Calculated properties

Cu3Au2Sn [C2] was studied in DFT-HSE06 (remark: doubtful), where its Au5Sn–Cu5Sn mixing energy (R32 endmembers as reference) equals -36.47 meV/atom.